Relaxed structures from a DFT study of an O vacancy near the interface of SiO2 on 4H-SiC(1-100)

They can include metastable forms and reference structures, such as a clean host or a free molecule. Learned potentials proposed many of the starting structures, and made any amorphous part.

A periodic cell (C80H4O68Si112), relaxed in r2SCAN:
264
Lattice="12.3112 0 0 0 10.0772 0 -0.1149 0.7693 25.09" pbc="T T T"
Si 7.628 5.157 0.17
Si 4.532 5.271 0.167
C 7.766 7.062 0.194
C 1.494 7.176 0.236
C 4.609 7.184 0.153
H 3.039 10.023 0.171
Si 10.754 5.135 0.345
Si 1.483 5.285 0.308
C 10.748 7.027 0.369
C 6.081 4.569 1.042
Si 6.168 7.765 1.048
Si 6.101 2.685 1.133
Si 3.031 2.776 1.115
C 9.155 4.534 1.12
Si 3.06 7.756 1.128
Si 12.299 2.644 1.156
Si 9.188 2.69 1.222
C -0.006 4.529 1.171
C 3.039 4.669 1.179
Si 9.218 7.751 1.192
Si 12.286 7.753 1.181
C 3.047 9.624 1.195
C 6.171 9.648 1.156
C 9.196 9.646 1.175
C 12.238 9.632 1.19
Si 1.503 0.188 2.039
Si 4.597 0.197 2.018
C 1.533 2.081 2.027
C 4.555 2.096 1.999
Si 7.668 0.183 2.086
Si 10.727 0.179 2.093
C 7.637 2.079 2.064
C 10.746 2.074 2.069
C 6.152 7.11 2.848
Si 3.049 5.244 2.943
Si 6.115 5.211 2.868
Si 9.183 5.205 2.91
Si 12.286 5.194 2.945
C 3.057 7.132 2.916
C 9.211 7.102 2.943
C 12.289 7.096 2.94
Si 1.516 2.7 3.813
Si 4.574 2.703 3.795
Si 7.654 2.699 3.826
Si 10.744 2.697 3.832
C 1.515 4.59 3.838
C 4.589 4.594 3.801
C 7.647 4.587 3.797
C 10.73 4.585 3.813
Si 1.516 7.741 3.822
Si 4.606 7.746 3.779
Si 7.667 7.729 3.808
Si 10.75 7.726 3.833
C 1.503 9.629 3.819
C 4.598 9.635 3.801
C 7.671 9.617 3.843
C 10.738 9.615 3.851
Si 3.05 0.178 4.697
Si 6.126 0.18 4.706
Si 9.205 0.175 4.732
Si 12.282 0.178 4.72
C 3.047 2.074 4.698
C 6.114 2.074 4.689
C 9.202 2.073 4.716
C 12.284 2.076 4.708
Si 1.507 5.22 5.614
Si 4.59 5.22 5.58
Si 7.66 5.219 5.583
Si 10.737 5.218 5.594
C 1.512 7.114 5.605
C 4.599 7.117 5.569
C 7.668 7.112 5.586
C 10.747 7.109 5.607
Si 3.043 2.699 6.471
Si 6.124 2.697 6.459
Si 9.208 2.699 6.492
Si 12.276 2.7 6.484
C 3.054 4.589 6.494
C 6.121 4.585 6.464
C 9.203 4.588 6.482
C 12.268 4.59 6.496
Si -0.031 7.736 6.501
Si 3.059 7.736 6.48
Si 6.134 7.738 6.471
Si 9.207 7.737 6.489
C 3.047 9.625 6.478
C 6.131 9.626 6.479
C 9.212 9.625 6.503
C 12.28 9.624 6.496
C 4.588 2.071 7.329
C 1.496 2.074 7.359
C 7.663 2.074 7.356
C 10.749 2.082 7.397
Si 1.506 10.256 7.375
Si 4.589 10.253 7.355
Si 7.67 10.257 7.372
Si 10.75 10.26 7.396
Si 6.122 5.217 8.236
C 6.143 7.11 8.242
Si 3.054 5.216 8.282
Si 9.206 5.221 8.265
Si 12.261 5.219 8.282
C -0.038 7.112 8.287
C 3.061 7.111 8.269
C 9.21 7.115 8.266
Si 1.486 2.691 9.131
Si 4.593 2.698 9.084
Si 7.662 2.7 9.127
C 7.654 4.588 9.103
Si 4.62 7.725 9.143
C 4.595 9.61 9.124
C 7.678 9.627 9.146
Si 10.75 2.707 9.189
C 1.488 4.582 9.151
C 4.608 4.587 9.171
C 10.726 4.598 9.213
Si 1.513 7.737 9.154
Si 7.674 7.741 9.15
Si 10.73 7.742 9.183
C 1.499 9.623 9.157
C 10.754 9.631 9.176
C 3.051 2.041 9.917
C 6.109 2.064 9.966
C 9.195 2.073 10.027
Si 3.058 10.221 10.012
Si 6.127 10.256 10
Si 9.214 10.267 10.05
C -0.017 2.091 10.113
Si -0.027 10.264 10.088
Si 1.482 5.229 10.92
Si 7.646 5.227 10.854
C 1.517 7.12 10.933
C 4.662 7.106 10.931
C 7.68 7.125 10.934
Si 4.648 5.213 10.987
Si 10.717 5.25 11.022
C 10.713 7.143 10.992
Si 3.036 2.695 11.615
Si 6.068 2.67 11.722
C 3.032 4.582 11.748
Si 9.208 2.675 11.803
C 9.121 4.553 11.784
Si 3.108 7.691 11.779
Si -0.031 7.757 11.813
Si 6.173 7.79 11.831
C 3.07 9.562 11.799
C 6.134 9.665 11.768
C 9.216 9.685 11.839
Si -0.018 2.747 11.934
C 6.207 4.545 11.874
C -0.046 4.643 11.931
Si 9.175 7.808 11.87
C -0.025 9.62 11.887
C 4.515 2.082 12.595
C 7.601 2.104 12.641
C 1.612 2.047 12.651
C 10.733 2.076 12.727
Si 1.562 10.221 12.688
Si 4.588 10.268 12.658
Si 7.645 10.314 12.681
Si 10.752 10.277 12.802
O 8.702 4.926 13.16
O 3.278 6.922 13.236
O 12.243 7.099 13.317
Si 7.16 4.438 13.549
Si 2.988 5.33 13.456
O 6.385 7.466 13.456
O 8.979 7.542 13.499
Si 0.08 5.5 13.617
H 10.662 2.471 13.751
O 7.305 2.821 13.896
O 2.126 2.516 13.954
Si 3.77 2.77 14.128
H 4.621 9.812 14.064
O 1.561 5.237 14.201
O 1.702 9.733 14.225
O 7.606 9.692 14.192
O 4.014 4.4 14.322
Si 7.66 8.061 14.331
O 10.785 9.791 14.372
O 11.369 5.08 14.791
O 6.705 5.099 14.922
O 4.212 2.088 15.498
O 2.76 7.764 15.742
Si 1.736 9.024 15.671
O 7.659 7.752 15.913
Si 11.151 9.386 15.906
O 0.221 8.534 15.978
Si 11.283 4.703 16.362
Si 6.079 5.205 16.407
O 5.026 6.436 16.384
O 10.95 3.12 16.468
O 9.97 8.587 16.64
O 11.434 0.624 16.787
Si 3.966 7.557 16.814
O 2.256 10.127 16.754
Si 4.178 2.866 16.92
O 5.462 3.822 16.981
O 10.06 5.512 17.033
O 2.919 3.875 17.058
O 0.396 4.944 17.142
O 4.602 9.058 17.078
Si 8.534 8.153 17.273
O 7.3 5.426 17.409
Si 11.653 2.042 17.451
O 0.899 2.43 17.652
Si 3.568 10.178 17.718
Si 1.496 3.931 17.806
O 4.144 1.604 17.943
Si 8.764 5.703 18.008
O 7.784 9.446 18.012
O 3.267 7.12 18.216
O 11.033 2.145 18.93
O 8.891 4.442 19.11
O 3.175 9.612 19.189
O 1.79 4.314 19.348
Si 8.038 10.177 19.484
Si 3.347 8.035 19.554
O 9.616 9.777 19.61
O 7.924 1.784 19.704
O 4.835 7.814 20.135
Si 8.561 3.285 20.248
O 11.721 8.181 20.339
Si 11.271 2.182 20.531
O 2.11 7.613 20.48
O 7.034 9.344 20.509
Si 10.693 9.388 20.747
Si 1.206 4.343 20.855
O 0.192 3.096 21.022
O 0.399 5.747 21.037
O 11.528 0.668 21.061
O 9.891 2.829 21.066
Si 0.629 7.352 21.064
Si 6.121 8.087 21.072
O 6.954 6.695 21.211
O 7.768 4.189 21.388
O 2.44 4.152 21.925
O 9.692 8.972 21.938
Si 7.803 5.645 22.135
O 9.247 6.421 22.332
O 5.494 8.322 22.537
O 0.621 7.893 22.574
Si 9.384 7.884 23.059
O 2.938 8.958 23.112
Si 2.742 4.504 23.477
Si 1.408 8.786 23.645
Si 4.474 8.92 23.615
O 4.093 5.415 23.744
O 7.314 5.466 23.689
O 0.771 10.3 23.683
O 4.966 10.486 23.733
O 7.647 0.89 23.855
O 10.495 0.862 23.886
O 1.456 5.415 23.897
O 8.007 8.237 23.893
H 10.697 5.487 24.025
O 10.659 8.116 24.041
Si 11.984 1.031 24.561
Si 6.172 1.109 24.55
Si 9.071 1.197 24.597
O 2.859 3.257 24.555
O 5.961 2.719 24.742
O -0.092 2.651 24.764
O 9.081 2.82 24.81

A periodic cell (C80H4O68Si112, charge +1, net moment 1 μB), relaxed in r2SCAN:
264
Lattice="12.3112 0 0 0 10.0772 0 -0.1149 0.7693 25.09" pbc="T T T"
Si 7.629 5.141 0.159
Si 4.536 5.268 0.165
C 7.793 7.051 0.171
C 1.498 7.177 0.238
C 4.624 7.184 0.154
H 3.047 10.025 0.172
Si 10.753 5.118 0.339
Si 1.489 5.285 0.306
C 10.75 7.014 0.352
C 6.086 4.57 1.044
Si 6.105 2.684 1.135
Si 3.036 2.778 1.114
C 9.159 4.532 1.123
Si 3.066 7.76 1.135
Si 6.169 7.773 1.068
Si 12.304 2.645 1.157
Si 9.191 2.686 1.226
C -0.002 4.533 1.172
C 3.044 4.672 1.182
Si 9.222 7.771 1.214
Si 12.297 7.766 1.19
C 3.054 9.627 1.196
C 6.182 9.65 1.157
C 9.205 9.65 1.177
C 12.243 9.637 1.191
Si 1.509 0.193 2.043
Si 4.601 0.201 2.024
C 1.538 2.085 2.029
C 4.561 2.097 2.002
Si 7.672 0.188 2.094
Si 10.735 0.186 2.1
C 7.642 2.08 2.07
C 10.752 2.078 2.073
Si 3.053 5.246 2.946
Si 6.119 5.211 2.872
Si 9.186 5.205 2.912
Si 12.289 5.197 2.947
C 3.062 7.135 2.919
C 6.161 7.112 2.854
C 9.215 7.103 2.943
C 12.29 7.098 2.941
Si 1.521 2.704 3.817
Si 4.579 2.706 3.799
Si 7.659 2.702 3.832
Si 10.749 2.7 3.837
C 1.519 4.593 3.841
C 4.595 4.597 3.804
C 7.652 4.59 3.801
C 10.734 4.588 3.816
Si 1.522 7.746 3.829
Si 7.669 7.735 3.821
Si 10.757 7.732 3.845
Si 4.609 7.75 3.789
C 1.508 9.633 3.821
C 4.605 9.638 3.804
C 7.678 9.62 3.848
C 10.744 9.618 3.855
Si 3.055 0.182 4.704
Si 6.13 0.185 4.714
Si 9.211 0.18 4.742
Si 12.288 0.183 4.728
C -0.022 2.079 4.712
C 3.052 2.078 4.702
C 6.119 2.078 4.694
C 9.207 2.077 4.721
Si 1.511 5.223 5.619
Si 4.595 5.223 5.586
Si 7.664 5.222 5.59
Si 10.741 5.221 5.6
C 1.516 7.118 5.608
C 4.604 7.12 5.573
C 7.674 7.114 5.592
C 10.751 7.112 5.612
Si -0.03 2.704 6.49
Si 3.047 2.702 6.477
Si 6.129 2.701 6.466
Si 9.213 2.702 6.498
C 3.058 4.593 6.497
C 6.126 4.589 6.469
C 9.208 4.591 6.487
C 12.273 4.593 6.5
Si -0.026 7.739 6.509
Si 3.063 7.739 6.488
Si 6.137 7.742 6.48
Si 9.212 7.741 6.498
C -0.025 9.627 6.501
C 3.052 9.628 6.482
C 6.137 9.629 6.484
C 9.217 9.628 6.508
C 4.593 2.075 7.335
C 1.502 2.076 7.364
C 7.668 2.077 7.361
C 10.755 2.084 7.402
Si 1.511 10.259 7.384
Si 4.593 10.257 7.364
Si 7.675 10.261 7.381
Si 10.755 10.263 7.405
Si 6.126 5.221 8.242
C 6.148 7.114 8.248
Si 3.058 5.22 8.288
Si 9.211 5.225 8.271
Si 12.265 5.223 8.288
C -0.034 7.115 8.291
C 3.065 7.114 8.273
C 9.215 7.118 8.272
Si 1.491 2.695 9.137
Si 4.597 2.702 9.091
Si 7.667 2.705 9.133
C 7.659 4.591 9.111
C 4.6 9.613 9.13
Si 10.756 2.71 9.195
C 1.493 4.584 9.156
C 4.613 4.591 9.176
C 10.73 4.6 9.219
Si 1.517 7.739 9.162
Si 4.625 7.729 9.151
Si 7.678 7.745 9.158
Si 10.735 7.744 9.191
C 1.505 9.626 9.163
C 7.683 9.631 9.152
C 10.759 9.633 9.183
C 3.056 2.044 9.925
C 6.115 2.068 9.973
C 9.2 2.075 10.033
Si 3.063 10.224 10.021
Si 6.132 10.26 10.009
C -0.012 2.093 10.119
Si -0.022 10.266 10.098
Si 9.22 10.268 10.058
Si 1.487 5.232 10.927
Si 7.649 5.233 10.861
C 1.521 7.122 10.939
C 4.666 7.111 10.937
C 7.684 7.129 10.939
Si 4.65 5.218 10.995
Si 10.724 5.252 11.029
C 10.717 7.144 10.998
Si 3.04 2.7 11.624
Si 6.068 2.676 11.727
Si 9.218 2.677 11.806
C 3.037 4.586 11.756
C 9.121 4.554 11.796
Si 3.111 7.695 11.788
Si -0.026 7.758 11.822
Si 6.177 7.793 11.84
C 3.075 9.566 11.805
C 6.139 9.669 11.776
C 9.222 9.687 11.846
Si -0.013 2.75 11.939
C 6.212 4.548 11.882
C -0.042 4.643 11.937
Si 9.18 7.809 11.878
C -0.02 9.621 11.894
C 4.519 2.085 12.603
C 1.618 2.047 12.663
C 7.604 2.106 12.656
C 10.737 2.074 12.736
Si 1.566 10.219 12.701
Si 4.592 10.271 12.669
Si 7.652 10.312 12.694
Si 10.758 10.275 12.814
O 8.709 4.924 13.168
O 3.282 6.926 13.242
O 12.246 7.099 13.323
Si 2.992 5.334 13.467
O 6.39 7.463 13.46
O 8.982 7.538 13.503
Si 7.161 4.448 13.559
Si 0.083 5.501 13.627
H 10.666 2.473 13.758
O 7.324 2.824 13.896
O 2.129 2.517 13.96
Si 3.774 2.774 14.14
H 4.626 9.815 14.073
O 1.564 5.238 14.207
O 1.708 9.728 14.233
O 7.612 9.688 14.201
O 4.019 4.403 14.327
Si 7.665 8.056 14.341
O 10.787 9.788 14.379
O 11.368 5.075 14.792
O 6.706 5.095 14.934
O 4.219 2.087 15.505
Si 1.739 9.019 15.682
O 2.764 7.759 15.751
O 7.663 7.741 15.919
Si 11.155 9.381 15.915
O 0.224 8.528 15.981
Si 11.284 4.698 16.365
Si 6.079 5.202 16.423
O 5.027 6.434 16.397
O 10.952 3.115 16.469
O 9.973 8.581 16.645
O 11.438 0.619 16.794
Si 3.967 7.554 16.828
O 2.257 10.124 16.762
Si 4.18 2.863 16.931
O 5.463 3.818 16.992
O 10.06 5.508 17.032
O 2.919 3.871 17.06
O 0.397 4.942 17.141
O 4.602 9.054 17.093
Si 8.538 8.145 17.279
O 7.302 5.423 17.421
Si 11.654 2.039 17.455
O 0.899 2.429 17.663
Si 3.567 10.175 17.73
Si 1.496 3.931 17.808
O 4.144 1.601 17.953
Si 8.769 5.699 18.012
O 7.784 9.439 18.013
O 3.265 7.116 18.23
O 11.028 2.141 18.933
O 8.898 4.44 19.116
O 3.171 9.611 19.2
O 1.788 4.322 19.35
Si 8.039 10.174 19.479
Si 3.342 8.035 19.565
O 9.617 9.773 19.611
O 7.926 1.779 19.7
Si 8.565 3.276 20.243
O 4.829 7.814 20.155
O 11.722 8.176 20.342
Si 11.271 2.181 20.531
O 2.111 7.614 20.501
O 7.04 9.34 20.512
Si 10.699 9.389 20.739
Si 1.205 4.341 20.855
O 0.192 3.095 21.024
O 11.532 0.666 21.064
O 9.889 2.822 21.072
O 0.398 5.745 21.052
Si 0.628 7.348 21.071
Si 6.125 8.087 21.07
O 6.96 6.694 21.211
O 7.763 4.176 21.386
O 2.441 4.148 21.925
O 9.702 8.969 21.939
Si 7.797 5.629 22.123
O 9.246 6.407 22.333
O 0.605 7.895 22.586
O 5.522 8.322 22.55
Si 9.382 7.871 23.034
O 2.947 8.945 23.114
Si 2.746 4.503 23.472
Si 1.416 8.787 23.64
Si 4.486 8.919 23.611
O 4.097 5.416 23.745
O 7.314 5.459 23.683
O 0.784 10.302 23.688
O 4.968 10.487 23.739
O 7.654 0.885 23.857
O 10.503 0.86 23.888
O 1.462 5.417 23.899
O 8.022 8.24 23.908
H 10.699 5.48 24.016
O 10.629 8.127 24.061
Si 6.178 1.111 24.548
Si 11.993 1.036 24.558
Si 9.078 1.2 24.591
O 2.864 3.259 24.557
O 5.97 2.72 24.745
O -0.088 2.655 24.765
O 9.085 2.82 24.812

A periodic cell (C80H4O68Si112, charge +2), relaxed in r2SCAN:
264
Lattice="12.3112 0 0 0 10.0772 0 -0.1149 0.7693 25.09" pbc="T T T"
Si 7.63 5.138 0.201
Si 4.533 5.259 0.178
C 7.752 7.044 0.199
C 1.492 7.169 0.222
C 4.604 7.173 0.151
H 3.038 10.023 0.166
Si 10.751 5.132 0.343
Si 1.485 5.277 0.307
C 10.739 7.025 0.35
Si 6.098 2.671 1.134
Si 3.032 2.767 1.136
C 9.16 4.528 1.13
C 6.078 4.557 1.052
Si 3.055 7.752 1.125
Si 6.16 7.756 1.055
Si 12.3 2.639 1.154
Si 9.19 2.683 1.225
C 12.303 4.527 1.164
C 3.037 4.662 1.182
Si 9.213 7.746 1.187
Si 12.281 7.75 1.167
C 3.046 9.62 1.19
C 6.17 9.639 1.151
C 9.196 9.641 1.17
C 12.239 9.627 1.183
Si 1.502 0.186 2.037
Si 4.595 0.192 2.018
C 1.529 2.078 2.033
C 4.557 2.089 2.008
Si 7.667 0.179 2.084
Si 10.728 0.176 2.09
C 7.637 2.074 2.064
C 10.748 2.071 2.069
Si 3.047 5.244 2.946
Si 6.112 5.207 2.877
Si 9.184 5.205 2.917
Si 12.285 5.195 2.943
C 3.053 7.131 2.912
C 6.148 7.107 2.851
C 9.208 7.101 2.939
C 12.285 7.096 2.929
Si 1.514 2.702 3.817
Si 4.574 2.704 3.8
Si 7.654 2.699 3.827
Si 10.745 2.698 3.833
C 1.512 4.592 3.84
C 4.587 4.594 3.806
C 7.647 4.587 3.801
C 10.731 4.586 3.815
Si 1.512 7.743 3.815
Si 4.603 7.747 3.778
Si 7.665 7.73 3.805
Si 10.749 7.728 3.827
C 1.502 9.63 3.818
C 4.597 9.634 3.801
C 7.67 9.618 3.842
C 10.738 9.616 3.849
Si 3.05 0.181 4.694
Si 6.125 0.184 4.703
Si 9.205 0.179 4.728
Si 12.282 0.182 4.717
C 3.046 2.078 4.703
C 6.115 2.077 4.694
C 9.202 2.076 4.718
C 12.283 2.079 4.713
Si 1.506 5.226 5.613
Si 4.589 5.226 5.582
Si 7.659 5.224 5.584
Si 10.738 5.224 5.594
C 1.51 7.12 5.602
C 4.597 7.122 5.569
C 7.668 7.117 5.586
C 10.747 7.115 5.604
Si 3.043 2.707 6.473
Si 6.124 2.705 6.46
Si 9.209 2.707 6.491
Si 12.277 2.709 6.485
C 3.052 4.597 6.499
C 6.12 4.593 6.469
C 9.204 4.596 6.486
C 12.269 4.598 6.502
Si -0.031 7.744 6.494
Si 3.056 7.744 6.473
Si 6.132 7.746 6.464
Si 9.208 7.745 6.481
C -0.03 9.632 6.497
C 3.048 9.632 6.479
C 6.13 9.633 6.48
C 9.212 9.633 6.503
C 4.589 2.081 7.338
C 1.498 2.084 7.367
C 7.663 2.084 7.36
C 10.75 2.092 7.403
Si 1.508 10.267 7.37
Si 4.589 10.264 7.353
Si 7.669 10.268 7.364
Si 10.751 10.271 7.389
Si 6.121 5.229 8.234
C 6.14 7.122 8.242
Si 3.053 5.229 8.283
Si 9.208 5.233 8.263
Si 12.263 5.232 8.281
C -0.037 7.125 8.287
C 3.058 7.123 8.267
C 9.211 7.127 8.267
Si 1.49 2.707 9.132
Si 4.593 2.711 9.087
Si 7.663 2.715 9.123
C 7.654 4.602 9.11
Si 4.614 7.74 9.128
Si 1.513 7.751 9.148
Si 7.672 7.756 9.134
C 4.596 9.624 9.132
C 7.676 9.641 9.146
Si 10.753 2.722 9.188
C 1.488 4.597 9.163
C 4.609 4.6 9.181
C 10.728 4.613 9.22
Si 10.733 7.757 9.172
C 1.505 9.637 9.158
C 10.757 9.647 9.177
C 3.053 2.057 9.932
C 6.112 2.083 9.979
C 9.194 2.089 10.031
Si 3.059 10.238 10.012
Si 6.129 10.276 9.995
Si 9.213 10.284 10.031
C -0.011 2.112 10.123
Si -0.018 10.285 10.072
Si 1.484 5.248 10.925
Si 7.647 5.244 10.851
C 1.517 7.138 10.938
C 4.649 7.122 10.921
C 7.674 7.144 10.931
Si 4.643 5.23 10.987
Si 10.72 5.269 11.02
C 10.716 7.162 10.994
Si 3.039 2.712 11.626
Si 6.069 2.692 11.727
Si 9.211 2.703 11.793
C 3.033 4.599 11.765
C 9.124 4.578 11.787
Si 3.103 7.711 11.778
Si -0.026 7.78 11.805
Si 6.151 7.809 11.783
Si 9.177 7.823 11.839
C 3.073 9.582 11.813
C 6.14 9.684 11.782
C 9.215 9.7 11.835
Si -0.007 2.772 11.938
C 6.211 4.569 11.897
C -0.012 9.643 11.874
C -0.051 4.668 11.957
C 4.523 2.106 12.615
C 1.621 2.069 12.68
C 7.608 2.134 12.658
C 10.735 2.101 12.717
Si 1.566 10.244 12.692
Si 4.588 10.291 12.666
Si 10.766 10.31 12.735
Si 7.655 10.351 12.664
O 8.721 4.939 13.177
O 3.275 6.943 13.24
O 12.242 7.139 13.326
O 6.325 7.466 13.433
Si 7.177 4.456 13.549
Si 2.99 5.352 13.461
O 8.953 7.548 13.491
Si 0.088 5.545 13.627
H 10.66 2.47 13.749
O 7.324 2.843 13.927
O 2.145 2.531 13.99
Si 3.788 2.805 14.143
H 4.627 9.837 14.076
O 1.562 5.261 14.224
Si 7.606 8.064 14.22
O 7.625 9.713 14.214
O 1.675 9.755 14.245
O 10.809 9.822 14.315
O 4.024 4.441 14.35
O 11.393 5.205 14.885
O 6.807 5.124 14.981
O 4.277 2.153 15.524
O 2.804 7.777 15.717
Si 1.768 9.032 15.673
Si 11.247 9.501 15.815
O 7.568 7.884 15.877
O 0.227 8.549 16.003
Si 11.42 4.762 16.419
Si 6.125 5.223 16.431
O 5.106 6.458 16.463
O 10.988 3.208 16.567
O 9.887 8.887 16.551
O 11.555 0.731 16.675
Si 3.978 7.56 16.821
Si 8.337 8.962 16.75
O 2.295 10.112 16.781
Si 4.266 2.876 16.965
O 5.589 3.83 17.056
O 4.645 9.044 17.103
O 3.04 3.918 17.155
O 0.505 5.009 17.201
O 10.119 5.48 17.235
O 7.447 5.529 17.435
Si 11.748 2.082 17.472
O 0.977 2.493 17.669
Si 3.605 10.161 17.754
Si 1.603 3.978 17.876
Si 8.805 4.896 17.883
O 7.649 9.777 17.909
O 4.211 1.585 17.959
O 3.212 7.105 18.17
O 11.079 2.054 18.928
O 8.804 3.832 19.015
O 3.214 9.566 19.213
O 1.835 4.317 19.423
Si 3.269 7.967 19.549
O 9.522 9.574 19.532
Si 7.968 10.05 19.573
O 7.825 1.569 19.98
O 4.721 7.621 20.161
O 11.588 7.981 20.35
O 1.981 7.554 20.392
O 6.951 9.077 20.368
Si 11.338 2.033 20.535
Si 8.54 2.99 20.458
Si 10.621 9.24 20.713
Si 1.222 4.264 20.924
O 0.239 2.969 21.007
O 11.53 10.562 20.952
O 9.946 2.626 21.128
O 0.366 5.638 21.113
Si 0.559 7.251 21.091
Si 6.017 7.89 21.075
O 6.862 6.508 21.212
O 7.854 4.109 21.406
O 9.589 8.968 21.914
O 2.454 4.075 21.969
Si 7.801 5.579 22.178
O 9.207 6.421 22.284
O 5.466 8.257 22.524
O 0.6 7.884 22.555
Si 9.331 7.873 23.06
O 2.933 8.931 23.085
Si 2.76 4.475 23.515
Si 1.402 8.774 23.634
Si 4.464 8.892 23.615
O 7.342 5.4 23.718
O 0.76 10.287 23.661
O 4.993 10.446 23.704
O 7.655 0.886 23.841
O 4.11 5.39 23.753
O 10.497 0.861 23.87
O 1.473 5.403 23.895
O 7.951 8.196 23.879
H 10.678 5.485 24.019
O 10.616 8.111 24.013
Si 6.175 1.091 24.547
Si 11.987 1.026 24.559
Si 9.076 1.194 24.598
O 2.866 3.23 24.581
O 5.956 2.701 24.74
O -0.088 2.645 24.758
O 9.083 2.818 24.806
